Simulation summary

Task: estimate the r2SCAN result for TaNiOs(0 0 1) surface (space group Pnma, orthorhombic) (spin-paired calculation).
Answer: electron work function 3.85 eV

Q: What does r2SCAN give for GdReCo(0 0 1) surface (space group Imma, orthorhombic)?
A: The electron work function is 3.21 eV.

Q: What does r2SCAN give for Heusler LiPd2Ga(2 2 1) surface?
A: The electron work function is 3.85 eV.

Task: estimate the PBEsol result for Zr2N(3 0 1) surface (space group P4_2/mnm, tetragonal).
Answer: electron work function 3.15 eV

Q: What does PBEsol give for MoB2(01-15) surface (space group R-3m, rhombohedral)?
A: The electron work function is 4.52 eV.

Task: estimate the r2SCAN result for Cs8AlO4(0 1 1) surface (space group Ibam, orthorhombic).
Answer: electron work function 1.58 eV

Q: What does r2SCAN+rVV10 give for HgCd2(1 1 0) surface (space group I4/mmm, tetragonal)?
A: The electron work function is 3.99 eV.

Q: What does r2SCAN give for Ag2Al7(11-20) surface (space group P-31m, trigonal)?
A: The electron work function is 4.39 eV.